Calculated properties

With r²SCAN, we obtain for ordered KNa₀.₅Li₀.₅SO₄ (space group P3) (remark: without LO-TO splitting) a maximum zone-center phonon frequency (no LO-TO splitting) of 1214 1/cm.
Calculations on Cl₄Zr (space group Cmmm) with r2SCAN+rVV10 (remark: without LO-TO splitting) yield a maximum zone-center phonon frequency (no LO-TO splitting) of 373 1/cm.
With r²SCAN, we obtain for AlLiO₈S₂ (space group C2/m) (remark: without LO-TO splitting) a maximum zone-center phonon frequency (no LO-TO splitting) of 1327 1/cm.
With HSE, we obtain for BCa₂N₅ (space group C2/m) (remark: without LO-TO splitting) a maximum zone-center phonon frequency (no LO-TO splitting) of 2188 1/cm.
With r²SCAN, we obtain for K2Zr(BO3)2 (space group R-3m) (remark: without LO-TO splitting) a maximum zone-center phonon frequency (no LO-TO splitting) of 1217 1/cm.
With r2SCAN+rVV10, we obtain for AgNbRb₂Te₄ (space group Fddd) (remark: without LO-TO splitting) a maximum zone-center phonon frequency (no LO-TO splitting) of 264 1/cm.
Calculations on O₄SbSm (space group P2₁/c) with r²SCAN (remark: without LO-TO splitting) yield a maximum zone-center phonon frequency (no LO-TO splitting) of 767 1/cm.
Calculations on CN₂O₄SiY₂ (space group P-1) with r2SCAN+rVV10 (remark: without LO-TO splitting) yield a maximum zone-center phonon frequency (no LO-TO splitting) of 2087 1/cm.
Calculations on Ba3Al2As4 (space group Pnma) with r²SCAN (remark: without LO-TO splitting) yield a maximum zone-center phonon frequency (no LO-TO splitting) of 369 1/cm.
With r²SCAN, we obtain for As₃Lu₂O₁₂Rb₃ (space group R-3c) (remark: without LO-TO splitting) a maximum zone-center phonon frequency (no LO-TO splitting) of 921 1/cm.
Calculations on tetragonal H₂Mg with HSE (remark: without LO-TO splitting) yield a maximum zone-center phonon frequency (no LO-TO splitting) of 1516 1/cm.
With r2SCAN+D4, we obtain for BiCdIO₂ (space group P2₁/m) (remark: without LO-TO splitting) a maximum zone-center phonon frequency (no LO-TO splitting) of 527 1/cm.